First-principles data

Within r2SCAN, a H interstitial defect in SrCaNi4 (space group No. 216) is found to have a binding energy of one added H atom of 0.55 eV, a volume that one added H atom takes up of 5.1 Å³ and a change of the cell's net moment with one H atom added of -0.27 μB. Cs2PtTe2 (space group No. 12) was studied in r²SCAN+rVV10, where its volume equals 37.5 Å³/atom.